Computed values

formula	space group	system	theory	result
Cd2MgTe3	I-4m2	-	DFT (PBEsol)	frequency of the lowest Γ-point optical mode (negative values denote imaginary frequencies) 34.83 cm^-1
1T-HfSe2	P-3m1	+2.25% shear strain between [11-20] and [0001]	DFT-LDA	frequency of the lowest Γ-point optical mode (negative values denote imaginary frequencies) 102.5 cm^-1
HfSi3O8	C2/m	-	DFT (PBE)	frequency of the lowest Γ-point optical mode (negative values denote imaginary frequencies) 51.12 cm^-1; ⟨ε∞⟩ 3.971; long-wavelength index of refraction (isotropic average) 1.993
AgCu₂Ga	No. 216	-	PET-OMat-S (machine-learned potential)	frequency of the lowest Γ-point optical mode (negative values denote imaginary frequencies) 120.0 cm^-1
Ti₂Mo₂C₃	No. 160	-	PET-OMat-S (machine-learned potential)	frequency of the lowest Γ-point optical mode (negative values denote imaginary frequencies) 71.70 cm^-1
BaTiO₂S	No. 25	-2.4% biaxial strain parallel to (010), zero out-of-plane strain	MACE-MPA-0+D3(BJ) (machine-learned potential)	frequency of the lowest Γ-point optical mode (negative values denote imaginary frequencies) -59.23 cm^-1
ZrTa₃C₄	No. 25	-	PET-OMat-S (machine-learned potential)	frequency of the lowest Γ-point optical mode (negative values denote imaginary frequencies) 51.52 cm^-1
WSSe	-	sheet, +2.4% biaxial strain in its plane	DFT (PBE)	frequency of the lowest Γ-point optical mode (negative values denote imaginary frequencies) 193.6 cm^-1
wurtzite AlN	-	-	DFT (PBEsol)	frequency of the lowest Γ-point optical mode (negative values denote imaginary frequencies) 235.7 cm^-1
MgLaTiO4	I4mm	-	SevenNet-0 (machine-learned potential)	frequency of the lowest Γ-point optical mode (negative values denote imaginary frequencies) -279.9 cm^-1
alpha-Sn	No. 227	+1.6% strain applied along the [001] axis	GFN1-xTB (tight binding)	frequency of the lowest Γ-point optical mode (negative values denote imaginary frequencies) 212.3 cm^-1
CLYC (Cs₂LiYCl₆)	-	-	DFT (PBE)	frequency of the lowest Γ-point optical mode (negative values denote imaginary frequencies) 40.38 cm^-1; ⟨ε∞⟩ 2.875
thorutite (ThTi₂O₆)	-	+1% strain applied along the [001] axis	SevenNet-l3i5 (machine-learned potential)	frequency of the lowest Γ-point optical mode (negative values denote imaginary frequencies) 99.94 cm^-1
TaGeC₂	No. 186	-	PET-MAD-S 1.6 (machine-learned potential)	frequency of the lowest Γ-point optical mode (negative values denote imaginary frequencies) 65.36 cm^-1
Li₂PbSn	No. 123	+1.5% strain applied along the [110] axis	DFT (PBE)	frequency of the lowest Γ-point optical mode (negative values denote imaginary frequencies) 15.63 cm^-1
In₃P₂As	No. 156	-	SevenNet-l3i5 (machine-learned potential)	frequency of the lowest Γ-point optical mode (negative values denote imaginary frequencies) 48.64 cm^-1
In₂GaAl₂Sb₅	No. 44	-	PET-OMat-S (machine-learned potential)	frequency of the lowest Γ-point optical mode (negative values denote imaginary frequencies) 37.93 cm^-1
MoSeTe	-	two-dimensional structure	SevenNet-l3i5 (machine-learned potential)	frequency of the lowest Γ-point optical mode (negative values denote imaginary frequencies) 100.9 cm^-1
MgAgSb	No. 216	(001)-plane biaxial strain: +2.4%	r2SCAN meta-GGA	frequency of the lowest Γ-point optical mode (negative values denote imaginary frequencies) 123.0 cm^-1
YSc₂N₃	No. 63	-2.25% strain applied along the [010] axis	PET-OMat-S (machine-learned potential)	frequency of the lowest Γ-point optical mode (negative values denote imaginary frequencies) 116.4 cm^-1
SiGe	Ama2	+0.8% uniaxial strain along [100]	DFT (PBEsol)	frequency of the lowest Γ-point optical mode (negative values denote imaginary frequencies) 64.98 cm^-1
SrCaSn₂O₆	No. 123	-	SevenNet-l3i5 (machine-learned potential)	frequency of the lowest Γ-point optical mode (negative values denote imaginary frequencies) -127.9 cm^-1
NiRhZnSi	F-43m	at 6 GPa	PET-OMat-S (machine-learned potential)	frequency of the lowest Γ-point optical mode (negative values denote imaginary frequencies) 155.8 cm^-1
Pb2ZnSSe2	I-4m2	-	MACE-MPA-0 (machine-learned potential)	frequency of the lowest Γ-point optical mode (negative values denote imaginary frequencies) -32.38 cm^-1